DFT results

| formula | symmetry | case | method | remark | surface energy [J/m²] |
|---|---|---|---|---|---|
| SiSe2 | I-42d | (112) surface | r2SCAN+rVV10 | - | 0.72 |
| (001) In5La5O24Sr4Ta2 surface | P-1 | - | DFT (r2SCAN) | - | 1.10 |
| (010) Se4SiSn2 surface | Pnma | - | DFT (r2SCAN) | - | 0.12 |
| strontium calcium lutetium oxide SrCa3Lu8O16 | P-4m2 | (001) face | DFT (r2SCAN) | - | 1.18 |
| (101) BeCdCuGaTe4 surface | I-4 | - | DFT (r2SCAN) | - | 0.43 |
| LiBiTeSe | R3m | (10-14) surface | r2SCAN+rVV10 | - | 0.39 |
| manganese nitride Mn3N | P6_322 | (10-10) face | DFT (r2SCAN) | - | 1.48 |
| iridium silicide Ir5Si4 | P2_1/m | (50-2) face | DFT (r2SCAN) | - | 2.03 |
| (01-1) Ga5Hg4KS6Se6 surface | P1 | - | DFT (r2SCAN) | - | 0.37 |
| (001) Ba2Ca2H5RbS4Sr2 surface | I4/mmm | - | DFT (r2SCAN) | - | 0.12 |
| strontium neodymium gallium oxide SrNd2Ga2O7 | Cc | (51-1) face | DFT (r2SCAN) | - | 1.35 |
| Mn-Ni-Al compound Mn2NiAl | F-43m | (100) face | DFT (r2SCAN) | - | 1.92 |
| CoNiGaGe2 | P3m1 | (10-10) surface, no spin | DFT-PBEsol | - | 1.07 |
| cesium lead indium bromide Cs6Pb5InBr18 | P-1 | (101) face | r2SCAN+rVV10 | perhaps lowered by a distortion | 0.22 |
| magnesium scandium indium sulfide Mg4Sc5In3S16 | P1 | (001) face | r2SCAN+rVV10 | - | 0.78 |
| lithium tin telluride LiSn2Te3 | P4/mmm | (110) face | DFT (r2SCAN) | - | 0.19 |